Relaxed structures from a DFT study of Ni on Al's site at the threading edge (a-type) dislocation in AlN (P63mc)

They can include metastable forms and reference structures, such as a clean host or a free molecule. Learned potentials proposed many of the starting structures, and made any amorphous part.

The defect in the dipole's cell (Al339N340Ni, net moment 3 μB), relaxed in r2SCAN:
680
Lattice="26.4386 0 -0.0002 1.6211 26.9622 -0.0001 0 0 9.9566" pbc="T T T"
Al 23.453 19.031 0.015
Al 20.935 19.054 0.012
Al 20.375 21.897 0.014
Al 23.946 21.869 0.008
N 8.981 9.061 1.821
N 22.19 16.224 1.846
N 18.919 0.208 1.898
N 22.188 0.181 1.898
N 15.623 0.344 1.899
N 25.481 0.264 1.897
N 2.368 0.421 1.897
N 12.3 0.538 1.9
N 5.696 0.587 1.899
N 8.997 0.648 1.9
N 20.569 2.833 1.894
N 23.809 2.845 1.894
N 0.642 2.94 1.896
N 17.323 2.905 1.896
N 3.959 3.103 1.898
N 14.033 3.06 1.899
N 7.324 3.301 1.901
N 10.68 3.279 1.901
N 19.006 5.522 1.892
N 22.189 5.487 1.89
N 25.381 5.532 1.892
N 15.802 5.635 1.897
N 2.168 5.655 1.897
N 12.527 5.842 1.905
N 5.464 5.87 1.905
N 8.983 6.245 1.931
N 20.658 8.189 1.882
N 23.725 8.19 1.882
N 17.613 8.284 1.883
N 26.778 8.288 1.883
N 3.334 8.478 1.879
N 14.624 8.464 1.88
N 11.751 8.737 1.858
N 6.205 8.764 1.856
N 22.191 10.883 1.873
N 25.176 10.95 1.874
N 19.209 10.953 1.875
N 1.68 11.143 1.877
N 16.27 11.142 1.878
N 4.584 11.388 1.871
N 13.367 11.376 1.872
N 7.483 11.628 1.857
N 10.477 11.621 1.858
N 20.716 13.604 1.862
N 23.665 13.598 1.862
N 17.807 13.818 1.874
N 26.577 13.808 1.873
N 3.049 14.045 1.876
N 14.898 14.045 1.876
N 5.98 14.248 1.871
N 11.972 14.246 1.871
N 8.978 14.317 1.869
N 19.333 16.475 1.866
N 25.048 16.455 1.864
N 1.507 16.707 1.877
N 16.435 16.719 1.878
N 4.456 16.893 1.877
N 13.49 16.899 1.877
N 7.462 16.99 1.876
N 10.489 16.992 1.877
N 20.904 19.141 1.866
N 23.482 19.124 1.867
N 18.076 19.375 1.874
N 26.296 19.352 1.873
N 2.832 19.523 1.88
N 15.104 19.542 1.881
N 5.887 19.634 1.882
N 12.058 19.645 1.882
N 8.975 19.677 1.883
N 23.935 21.839 1.904
N 20.396 21.86 1.903
N 27.318 22.048 1.898
N 17.033 22.088 1.898
N 4.152 22.209 1.892
N 13.782 22.245 1.893
N 7.374 22.304 1.891
N 10.576 22.318 1.891
N 22.169 24.474 1.902
N 25.495 24.543 1.901
N 18.844 24.59 1.902
N 2.397 24.716 1.897
N 15.516 24.79 1.898
N 5.705 24.873 1.895
N 12.234 24.927 1.896
N 8.977 24.955 1.895
Al 22.187 17.959 2.443
Al 22.19 20.667 2.372
Al 18.628 21.114 2.45
Al 25.718 21.083 2.449
Al 18.933 2.015 2.474
Al 22.189 1.986 2.474
Al 15.652 2.15 2.474
Al 25.461 2.064 2.475
Al 2.329 2.216 2.475
Al 12.327 2.348 2.475
Al 5.669 2.392 2.475
Al 8.998 2.465 2.475
Al 20.589 4.631 2.476
Al 23.793 4.642 2.476
Al 0.58 4.734 2.477
Al 17.38 4.703 2.477
Al 3.854 4.893 2.479
Al 14.129 4.856 2.479
Al 7.223 5.098 2.497
Al 10.788 5.072 2.502
Al 19.104 7.318 2.479
Al 22.192 7.282 2.478
Al 25.283 7.327 2.479
Al 1.91 7.447 2.482
Al 16.049 7.43 2.482
Al 4.902 7.636 2.484
Al 13.061 7.614 2.484
Al 7.718 7.941 2.492
Al 10.229 7.919 2.489
Al 20.681 9.979 2.478
Al 23.702 9.979 2.478
Al 17.683 10.079 2.479
Al 26.704 10.083 2.479
Al 3.215 10.277 2.477
Al 14.739 10.266 2.477
Al 6.113 10.538 2.474
Al 11.839 10.519 2.473
Al 8.978 10.761 2.472
Al 19.208 12.735 2.476
Al 22.189 12.659 2.474
Al 25.174 12.731 2.475
Al 1.664 12.94 2.475
Al 16.285 12.941 2.475
Al 4.575 13.176 2.475
Al 13.375 13.168 2.475
Al 7.495 13.38 2.477
Al 10.459 13.375 2.477
Al 20.699 15.366 2.469
Al 23.676 15.359 2.469
Al 17.813 15.611 2.474
Al 26.569 15.598 2.474
Al 3.037 15.838 2.476
Al 14.908 15.841 2.476
Al 5.983 16.023 2.477
Al 11.966 16.022 2.477
Al 8.976 16.088 2.477
Al 24.959 18.235 2.468
Al 19.419 18.261 2.468
Al 1.398 18.5 2.476
Al 16.538 18.516 2.476
Al 4.39 18.678 2.476
Al 13.553 18.685 2.476
Al 7.442 18.772 2.475
Al 10.508 18.774 2.475
Al 2.571 21.295 2.467
Al 15.354 21.318 2.468
Al 5.79 21.417 2.471
Al 12.156 21.43 2.472
Al 8.977 21.462 2.473
Al 23.844 23.638 2.464
Al 20.487 23.659 2.463
Al 27.21 23.833 2.47
Al 17.133 23.879 2.47
Al 4.087 23.995 2.472
Al 13.843 24.037 2.472
Al 7.357 24.094 2.473
Al 10.597 24.11 2.473
Al 22.17 26.294 2.471
Al 18.87 26.401 2.471
Al 25.469 26.351 2.472
Al 2.358 26.509 2.473
Al 15.547 26.592 2.473
Al 5.683 26.669 2.473
Al 12.249 26.73 2.473
Al 8.977 26.757 2.473
N 7.688 7.846 4.344
N 10.261 7.831 4.344
N 8.977 10.731 4.33
N 20.686 15.337 4.34
N 23.687 15.33 4.34
N 22.185 17.901 4.304
N 19.42 18.225 4.348
N 24.958 18.197 4.346
N 18.932 2.035 4.385
N 22.19 2.006 4.384
N 25.462 2.088 4.384
N 2.331 2.245 4.386
N 15.649 2.173 4.387
N 5.673 2.42 4.391
N 12.321 2.374 4.391
N 8.998 2.489 4.391
N 20.591 4.643 4.38
N 17.384 4.716 4.382
N 23.793 4.657 4.38
N 0.577 4.752 4.381
N 3.85 4.914 4.386
N 14.133 4.874 4.387
N 7.234 5.127 4.394
N 10.767 5.106 4.394
N 19.109 7.315 4.371
N 22.192 7.283 4.371
N 25.279 7.326 4.371
N 1.895 7.438 4.369
N 16.063 7.42 4.37
N 4.87 7.61 4.363
N 13.092 7.587 4.364
N 20.678 9.969 4.365
N 23.704 9.97 4.365
N 17.677 10.063 4.366
N 26.71 10.068 4.366
N 14.733 10.244 4.367
N 3.22 10.256 4.366
N 6.117 10.509 4.354
N 11.835 10.489 4.356
N 22.189 12.644 4.358
N 19.194 12.715 4.36
N 25.187 12.712 4.36
N 1.679 12.918 4.365
N 16.27 12.918 4.365
N 13.361 13.145 4.364
N 4.589 13.155 4.363
N 7.502 13.36 4.353
N 10.451 13.354 4.353
N 17.801 15.587 4.361
N 26.581 15.574 4.36
N 3.046 15.82 4.366
N 14.899 15.821 4.367
N 5.99 16.01 4.364
N 11.959 16.008 4.364
N 8.976 16.077 4.363
N 1.388 18.485 4.371
N 16.547 18.499 4.371
N 4.386 18.673 4.373
N 13.557 18.678 4.373
N 7.441 18.77 4.372
N 10.509 18.771 4.372
N 22.187 20.724 4.403
N 18.639 21.12 4.393
N 25.702 21.091 4.393
N 2.56 21.306 4.386
N 15.365 21.326 4.386
N 5.785 21.429 4.381
N 12.161 21.439 4.381
N 8.977 21.473 4.38
N 20.485 23.686 4.39
N 23.843 23.662 4.39
N 17.132 23.902 4.388
N 27.208 23.859 4.387
N 4.087 24.021 4.385
N 7.358 24.115 4.384
N 10.598 24.128 4.383
N 13.843 24.057 4.385
N 22.169 26.314 4.389
N 18.866 26.424 4.389
N 25.471 26.375 4.387
N 2.361 26.54 4.386
N 15.542 26.618 4.388
N 5.686 26.698 4.387
N 8.979 26.781 4.387
N 12.247 26.754 4.387
Al 12.539 5.849 4.94
Al 5.449 5.879 4.939
Al 8.978 6.302 4.862
Al 8.979 9.001 4.942
Al 22.189 16.197 4.946
Al 18.917 0.232 4.962
Al 22.19 0.205 4.962
Al 25.485 0.293 4.962
Al 15.618 0.371 4.962
Al 2.371 0.452 4.962
Al 5.698 0.612 4.961
Al 12.296 0.563 4.961
Al 8.996 0.669 4.96
Al 17.323 2.925 4.961
Al 20.569 2.852 4.962
Al 23.81 2.867 4.962
Al 0.642 2.966 4.961
Al 3.958 3.129 4.959
Al 14.032 3.084 4.959
Al 7.323 3.326 4.953
Al 10.678 3.306 4.953
Al 19.011 5.531 4.961
Al 22.19 5.498 4.962
Al 25.377 5.544 4.96
Al 15.812 5.644 4.957
Al 2.157 5.667 4.956
Al 20.659 8.187 4.964
Al 23.725 8.189 4.964
Al 17.615 8.276 4.965
Al 26.776 8.283 4.964
Al 14.631 8.447 4.965
Al 3.328 8.463 4.964
Al 6.209 8.727 4.956
Al 11.747 8.702 4.956
Al 19.201 10.939 4.966
Al 22.191 10.873 4.966
Al 25.183 10.937 4.966
Al 1.69 11.124 4.965
Al 16.26 11.122 4.965
Al 4.596 11.365 4.963
Al 13.355 11.352 4.963
Al 7.493 11.599 4.961
Al 10.465 11.592 4.961
Al 20.707 13.586 4.966
Al 23.672 13.581 4.966
Al 17.794 13.795 4.964
Al 26.59 13.786 4.964
Al 3.063 14.023 4.965
Al 14.883 14.022 4.965
Al 5.993 14.229 4.965
Al 11.959 14.225 4.965
Al 8.978 14.301 4.964
Al 19.331 16.443 4.962
Al 25.05 16.423 4.963
Al 1.511 16.686 4.967
Al 16.43 16.697 4.967
Al 4.461 16.878 4.968
Al 13.484 16.882 4.968
Al 7.464 16.981 4.967
Al 10.486 16.982 4.967
Al 23.442 19.032 4.958
Al 20.945 19.055 4.956
Al 18.113 19.347 4.977
Al 26.258 19.324 4.977
Al 2.815 19.514 4.972
Al 15.121 19.531 4.972
Al 5.882 19.634 4.969
Al 12.064 19.643 4.969
Al 8.975 19.678 4.968
Al 20.374 21.893 4.99
Al 23.945 21.865 4.983
Al 17.037 22.105 4.968
Al 27.312 22.068 4.968
Al 4.148 22.226 4.966
Al 7.373 22.318 4.965
Al 10.577 22.33 4.965
Al 13.786 22.258 4.966
Al 22.168 24.497 4.964
Al 18.838 24.616 4.965
Al 25.499 24.57 4.964
Al 2.399 24.745 4.965
Al 15.513 24.813 4.964
Al 5.707 24.897 4.964
Al 12.233 24.946 4.963
Al 8.978 24.975 4.963
N 11.751 8.737 6.836
N 6.205 8.764 6.834
N 8.981 9.061 6.8
N 4.584 11.389 6.85
N 7.483 11.628 6.836
N 10.477 11.622 6.836
N 20.712 13.6 6.842
N 23.668 13.594 6.842
N 5.98 14.249 6.849
N 11.972 14.246 6.85
N 8.978 14.317 6.847
N 22.19 16.168 6.794
N 19.337 16.474 6.843
N 25.045 16.454 6.842
N 20.917 19.194 6.82
N 23.467 19.175 6.82
N 18.919 0.208 6.876
N 22.188 0.18 6.876
N 15.623 0.344 6.877
N 25.481 0.264 6.876
N 2.368 0.421 6.875
N 12.3 0.538 6.878
N 5.696 0.586 6.877
N 8.997 0.648 6.879
N 20.569 2.833 6.872
N 23.809 2.845 6.872
N 0.642 2.94 6.874
N 17.323 2.905 6.874
N 3.959 3.102 6.876
N 14.033 3.06 6.877
N 7.324 3.301 6.879
N 10.68 3.278 6.879
N 19.006 5.522 6.87
N 22.189 5.487 6.869
N 25.381 5.531 6.87
N 15.802 5.635 6.875
N 2.168 5.655 6.875
N 12.527 5.842 6.883
N 5.464 5.87 6.884
N 8.983 6.245 6.909
N 20.658 8.189 6.86
N 23.725 8.19 6.86
N 17.612 8.283 6.861
N 26.779 8.288 6.861
N 3.334 8.478 6.858
N 14.624 8.464 6.859
N 22.191 10.882 6.851
N 25.177 10.948 6.852
N 19.208 10.951 6.853
N 1.68 11.143 6.856
N 16.27 11.142 6.856
N 13.367 11.376 6.851
N 17.807 13.819 6.853
N 26.577 13.809 6.852
N 3.049 14.045 6.854
N 14.898 14.045 6.855
N 1.505 16.707 6.855
N 16.437 16.719 6.855
N 4.455 16.893 6.855
N 13.491 16.899 6.856
N 7.462 16.99 6.855
N 10.489 16.992 6.855
N 26.269 19.344 6.857
N 18.103 19.367 6.858
N 2.822 19.521 6.86
N 15.114 19.54 6.86
N 5.885 19.634 6.861
N 12.061 19.645 6.861
N 8.975 19.677 6.861
N 23.938 21.838 6.882
N 20.391 21.861 6.881
N 27.316 22.045 6.875
N 17.034 22.085 6.876
N 4.151 22.208 6.871
N 13.783 22.244 6.871
N 7.374 22.304 6.869
N 10.576 22.317 6.869
N 22.169 24.473 6.88
N 25.495 24.542 6.88
N 18.844 24.59 6.88
N 2.397 24.715 6.875
N 15.517 24.789 6.876
N 5.705 24.872 6.874
N 12.234 24.927 6.875
N 8.977 24.955 6.874
Al 22.195 20.657 7.363
Al 18.628 21.114 7.431
Al 25.718 21.083 7.43
Al 2.57 21.294 7.446
Al 15.356 21.317 7.447
Al 5.789 21.416 7.45
Al 23.844 23.639 7.442
Al 20.486 23.66 7.442
Al 27.209 23.831 7.448
Al 17.133 23.877 7.448
Al 22.17 26.294 7.449
Al 18.869 26.401 7.45
Al 25.469 26.35 7.45
Al 18.933 2.015 7.452
Al 22.189 1.986 7.452
Al 15.652 2.149 7.453
Al 25.461 2.064 7.453
Al 2.329 2.216 7.454
Al 12.327 2.348 7.454
Al 5.669 2.392 7.454
Al 8.998 2.465 7.453
Al 20.589 4.631 7.454
Al 23.793 4.642 7.454
Al 0.58 4.734 7.456
Al 17.38 4.703 7.455
Al 3.855 4.893 7.458
Al 14.129 4.856 7.458
Al 7.223 5.098 7.475
Al 10.788 5.072 7.48
Al 19.104 7.318 7.458
Al 22.192 7.282 7.457
Al 25.284 7.327 7.458
Al 1.91 7.447 7.46
Al 16.049 7.43 7.46
Al 4.902 7.636 7.462
Al 13.061 7.614 7.462
Al 7.717 7.941 7.471
Al 10.229 7.919 7.468
Al 20.681 9.978 7.456
Al 23.702 9.979 7.456
Al 17.683 10.078 7.457
Al 26.705 10.082 7.457
Al 3.215 10.277 7.455
Al 14.739 10.266 7.456
Al 6.113 10.538 7.452
Al 11.839 10.519 7.451
Al 8.978 10.761 7.45
Al 19.206 12.733 7.454
Al 22.189 12.659 7.451
Al 25.176 12.729 7.454
Al 1.664 12.94 7.454
Al 16.285 12.942 7.454
Al 4.575 13.177 7.453
Al 13.375 13.168 7.453
Al 7.495 13.38 7.455
Al 10.459 13.375 7.455
Al 20.695 15.363 7.453
Al 23.68 15.356 7.453
Al 17.815 15.613 7.452
Al 26.568 15.6 7.452
Al 3.035 15.839 7.454
Al 14.91 15.842 7.454
Al 5.983 16.024 7.455
Al 11.967 16.022 7.455
Al 8.976 16.088 7.455
Ni 22.186 17.916 7.451
Al 24.914 18.227 7.452
Al 19.463 18.252 7.452
Al 1.384 18.498 7.453
Al 16.552 18.514 7.454
Al 4.385 18.678 7.453
Al 13.558 18.685 7.454
Al 7.441 18.772 7.453
Al 10.509 18.774 7.454
Al 12.157 21.429 7.45
Al 8.977 21.462 7.451
Al 4.087 23.995 7.45
Al 13.843 24.036 7.451
Al 7.357 24.094 7.451
Al 10.597 24.109 7.451
Al 2.358 26.509 7.451
Al 15.547 26.591 7.451
Al 5.683 26.668 7.451
Al 12.249 26.73 7.451
Al 8.977 26.756 7.451
N 19.109 7.315 9.35
N 22.192 7.283 9.35
N 25.279 7.326 9.349
N 1.895 7.438 9.348
N 16.063 7.419 9.348
N 4.87 7.61 9.341
N 13.092 7.588 9.343
N 7.688 7.846 9.322
N 10.261 7.83 9.322
N 20.678 9.968 9.344
N 23.705 9.97 9.343
N 17.677 10.062 9.345
N 26.711 10.067 9.344
N 14.733 10.244 9.345
N 3.22 10.256 9.344
N 6.117 10.509 9.333
N 11.835 10.489 9.334
N 8.977 10.731 9.308
N 22.189 12.642 9.335
N 19.193 12.713 9.338
N 25.188 12.711 9.338
N 1.678 12.918 9.343
N 16.27 12.919 9.344
N 13.361 13.145 9.342
N 4.589 13.155 9.341
N 7.502 13.36 9.331
N 10.451 13.354 9.332
N 20.688 15.335 9.327
N 23.686 15.328 9.326
N 17.803 15.589 9.339
N 26.579 15.576 9.338
N 3.046 15.82 9.345
N 14.899 15.821 9.345
N 5.99 16.01 9.342
N 11.959 16.008 9.342
N 8.976 16.077 9.341
N 19.423 18.23 9.326
N 24.956 18.203 9.324
N 1.39 18.484 9.346
N 16.546 18.498 9.347
N 7.441 18.77 9.35
N 10.509 18.771 9.35
N 18.932 2.035 9.364
N 22.19 2.006 9.363
N 25.462 2.088 9.362
N 2.331 2.245 9.364
N 15.649 2.173 9.365
N 5.673 2.42 9.369
N 12.321 2.374 9.369
N 8.998 2.489 9.37
N 20.591 4.643 9.358
N 17.384 4.716 9.36
N 23.793 4.657 9.358
N 0.577 4.752 9.36
N 3.85 4.914 9.364
N 14.133 4.874 9.365
N 7.234 5.128 9.372
N 10.767 5.106 9.372
N 22.186 17.899 9.357
N 4.386 18.673 9.35
N 13.556 18.677 9.35
N 22.187 20.722 9.404
N 18.639 21.122 9.374
N 25.702 21.094 9.374
N 2.56 21.307 9.365
N 15.365 21.326 9.365
N 5.785 21.429 9.36
N 12.161 21.439 9.36
N 8.977 21.473 9.358
N 20.486 23.687 9.368
N 23.843 23.664 9.368
N 17.132 23.902 9.366
N 27.209 23.859 9.365
N 4.087 24.021 9.363
N 7.358 24.115 9.362
N 10.598 24.128 9.362
N 13.843 24.057 9.363
N 22.169 26.315 9.367
N 18.866 26.425 9.367
N 25.471 26.376 9.366
N 2.361 26.54 9.364
N 15.542 26.618 9.367
N 5.686 26.698 9.365
N 8.979 26.781 9.365
N 12.247 26.754 9.366
Al 8.978 6.302 9.84
Al 18.917 0.232 9.94
Al 22.19 0.205 9.94
Al 25.485 0.293 9.94
Al 15.618 0.371 9.94
Al 2.371 0.452 9.941
Al 5.698 0.612 9.939
Al 12.296 0.563 9.939
Al 8.996 0.669 9.938
Al 17.323 2.925 9.94
Al 20.569 2.852 9.94
Al 23.81 2.867 9.94
Al 0.642 2.966 9.939
Al 3.958 3.129 9.937
Al 14.032 3.084 9.937
Al 7.323 3.326 9.931
Al 10.678 3.306 9.931
Al 19.011 5.531 9.939
Al 22.19 5.498 9.94
Al 25.377 5.544 9.938
Al 15.812 5.644 9.935
Al 2.157 5.667 9.934
Al 12.539 5.849 9.918
Al 5.449 5.879 9.917
Al 20.659 8.186 9.943
Al 23.725 8.188 9.942
Al 17.615 8.276 9.943
Al 26.776 8.282 9.943
Al 14.631 8.448 9.943
Al 3.328 8.463 9.943
Al 6.209 8.727 9.934
Al 11.747 8.702 9.934
Al 8.979 9.001 9.92
Al 19.201 10.938 9.945
Al 22.191 10.871 9.944
Al 25.183 10.936 9.944
Al 1.69 11.124 9.943
Al 16.26 11.122 9.943
Al 4.596 11.365 9.941
Al 13.355 11.352 9.941
Al 7.493 11.599 9.939
Al 10.465 11.592 9.939
Al 20.707 13.582 9.943
Al 23.673 13.577 9.943
Al 17.794 13.796 9.942
Al 26.59 13.787 9.942
Al 3.063 14.023 9.943
Al 14.883 14.022 9.943
Al 5.993 14.229 9.943
Al 11.959 14.225 9.943
Al 8.978 14.301 9.942
Al 22.189 16.186 9.944
Al 19.333 16.447 9.94
Al 25.048 16.427 9.941
Al 1.51 16.686 9.945
Al 16.431 16.697 9.945
Al 4.461 16.878 9.946
Al 13.485 16.882 9.946
Al 7.464 16.981 9.945
Al 10.486 16.982 9.945
Al 18.108 19.349 9.949
Al 26.263 19.326 9.949
Al 2.816 19.514 9.949
Al 15.12 19.531 9.949
Al 5.882 19.634 9.947
Al 12.064 19.643 9.947
Al 8.975 19.678 9.946
Al 17.037 22.107 9.948
Al 27.313 22.07 9.948
Al 4.148 22.227 9.945
Al 7.374 22.318 9.944
Al 10.577 22.33 9.944
Al 13.786 22.258 9.945
Al 22.168 24.499 9.943
Al 18.837 24.616 9.943
Al 25.499 24.571 9.943
Al 2.399 24.746 9.943
Al 15.513 24.813 9.942
Al 5.707 24.898 9.942
Al 12.233 24.946 9.941
Al 8.978 24.975 9.941
